Calculations on a carbon-site vacancy (VC) in T2-MgAl2C2 with DD-RSH-CAM yield an E(-1/-2) - E_VBM of 2.24 eV and an E_CBM - E(-1/-2) of 0.39 eV. With r²SCAN, we obtain for a neutral La vacancy in LaNiBN [P4/nmm] (La-rich) an unrelaxed E_form of 4.42 eV and a ΔM_net of 0.0 Bohr magnetons.